Calculations on monoclinic C12H8CuN2O4 (Cc) with r²SCAN+rVV10 yield a minimum H–C interatomic distance of 1.08 Å, a minimum C–O interatomic distance of 1.23 Å, a minimum N–C interatomic distance of 1.34 Å, a C–C nearest-neighbor distance of 1.38 Å and a minimum Cu–O interatomic distance of 1.97 Å. Calculations on TlScSn2Cl8 (P-1) with r²SCAN+rVV10 yield a minimum Sc–Cl interatomic distance of 2.45 Å, a minimum Sn–Cl interatomic distance of 2.56 Å and a minimum Tl–Cl interatomic distance of 3.13 Å. With r²SCAN+U, we obtain for SrLaTi2O6 (I-42m) a minimum Ti–O interatomic distance of 1.98 Å, a minimum La–O interatomic distance of 2.53 Å and a minimum Sr–O interatomic distance of 2.59 Å. With r2SCAN, we obtain for tetragonal Y-Pt-Cu-Ga compound YPtCuGa2 (P4/nmm) a minimum Cu–Ga interatomic distance of 2.43 Å, a minimum Pt–Ga interatomic distance of 2.47 Å and a minimum Y–Pt interatomic distance of 3.16 Å. With r²SCAN+rVV10, we obtain for rhombohedral Cs4NiAs2 (cesium nickel arsenide) (R-3m) a minimum Ni–As interatomic distance of 2.22 Å, a minimum Cs–Ni interatomic distance of 3.65 Å and a minimum Cs–As interatomic distance of 3.66 Å. With r²SCAN+rVV10, we obtain for MgHgI2 (R-3m) a minimum Mg–I interatomic distance of 2.90 Å and a minimum Hg–I interatomic distance of 3.84 Å. With r²SCAN+U, we obtain for tetragonal CeMn2UO8 (cerium manganese uranium oxide) (I-4) a minimum Mn–O interatomic distance of 1.89 Å, a minimum U–O interatomic distance of 2.10 Å and a minimum Ce–O interatomic distance of 2.23 Å. Calculations on Y2Au3Zn2 (Cmcm) with r2SCAN yield a minimum Au–Zn interatomic distance of 2.57 Å and a minimum Y–Au interatomic distance of 2.99 Å. Calculations on orthorhombic Sr-Pt-Zn compound Sr2Pt4Zn5 (Fmmm) with r2SCAN yield a minimum Pt–Zn interatomic distance of 2.50 Å and a minimum Sr–Pt interatomic distance of 3.20 Å. With r²SCAN+U, we obtain for tetragonal SrAmVO4 (strontium americium vanadium oxide) (I4mm) a minimum V–O interatomic distance of 1.91 Å, a minimum Am–O interatomic distance of 2.35 Å and a minimum Sr–O interatomic distance of 2.41 Å. Calculations on Li5Mn3Cr2O10 (P-1) with r²SCAN+U yield a minimum Mn–O interatomic distance of 1.88 Å, a minimum Cr–O interatomic distance of 1.94 Å and a minimum Li–O interatomic distance of 1.98 Å. With r2SCAN, we obtain for hexagonal Y2Mn12GaGe11 (yttrium manganese gallium germanide) (P6mm) a minimum Ga–Ge interatomic distance of 2.50 Å, a minimum Mn–Ge interatomic distance of 2.51 Å, a Ge–Ge nearest-neighbor distance of 2.53 Å, a minimum Y–Ge interatomic distance of 2.80 Å and a minimum Y–Ga interatomic distance of 2.82 Å. Calculations on monoclinic CrSnS2 (chromium tin sulfide) (C2/m) with r2SCAN yield a minimum Cr–S interatomic distance of 2.38 Å and a minimum Sn–S interatomic distance of 2.74 Å. Calculations on tetragonal Ca-Rh-Al compound CaRh2Al2 (P4/nmm) with r2SCAN yield a minimum Rh–Al interatomic distance of 2.44 Å and a minimum Ca–Rh interatomic distance of 3.16 Å. Calculations on trigonal Sc-W-Ru compound Sc2WRu3 (P-3m1) with r2SCAN yield a minimum Sc–Ru interatomic distance of 2.67 Å and a minimum W–Ru interatomic distance of 2.70 Å. With r2SCAN, we obtain for Sc2PdSn2 (C2/m) a minimum Pd–Sn interatomic distance of 2.61 Å and a minimum Sc–Sn interatomic distance of 2.97 Å.